Computed values

With r2SCAN+rVV10, we obtain for a surface Si atom (bonded to 3 Si, and to C of the adsorbate; 1.5 Å below the adsorbate-free surface's top heavy atom) beside reacted GaEt3 (split into C4H10FGa (with F from the slab, with no bond to the surface) and C2H5 (on Si)) on Si(100)-(2×1):F with F–Si–Si–F dimers (surface coverage 0.85 nm⁻²) (remark: other products may be lower) a shortest bond length Si-Si of 2.36 Å, a longest bond length Si-Si of 2.41 Å and a bond length Si-C (to the adsorbate) of 1.89 Å.

With r2SCAN+rVV10, we obtain for a surface Si atom (bonded to 2 Si and 4 Ti, and to C of the adsorbate; 0.1 Å above the adsorbate-free surface's top heavy atom) beside intact adsorbed pyrrole on bare, unpassivated (001) surface of the C54 polymorph of TiSi₂ (surface coverage 0.64 nm⁻²) (remark: the thin slab distorts; the surface is metastable, as it has a lower form) a shortest bond length Si-Si of 2.50 Å, a longest bond length Si-Si of 2.58 Å, a shortest bond length Si-Ti of 2.64 Å, a longest bond length Si-Ti of 2.98 Å and a bond length Si-C (to the adsorbate) of 1.96 Å.

With r2SCAN+rVV10, we obtain for a surface Si atom (bonded to 2 Si and Ge, and to O of the adsorbate; 1.3 Å below the adsorbate-free surface's top heavy atom) beside reacted N2O (split into N2 (with no bond to the surface) and O (on Si)) on Si₀.₅Ge₀.₅(100)-2×1 with 1 ML of H (one on every dimer atom) (surface coverage 0.82 nm⁻²) (remark: one random arrangement of the alloy; other products may be lower) a shortest bond length Si-Si of 2.37 Å, a longest bond length Si-Si of 2.38 Å, a bond length Si-Ge of 2.38 Å and a bond length Si-O (to the adsorbate) of 1.65 Å.